1. Fe(SO4)2 in C2/m: r²SCAN+U+rVV10 mean Bader charge (Fe) 2.08 e, mean Bader charge (S) 4.11 e, mean Bader charge (O) -1.29 e
2. lithium indium arsenide LiInAs in P-3m1, No. 164: r²SCAN mean Bader charge (Li) 0.87 e, mean Bader charge (In) 0.58 e, mean Bader charge (As) -1.45 e
3. Ca4Se3S in P2/c, No. 13: r²SCAN+rVV10 mean Bader charge (Ca) 1.50 e, mean Bader charge (Se) -1.49 e, mean Bader charge (S) -1.53 e
4. barium zinc germanide BaZn3Ge2 in C2/m, No. 12: r²SCAN mean Bader charge (Ba) 1.23 e, mean Bader charge (Zn) 0.13 e, mean Bader charge (Ge) -0.82 e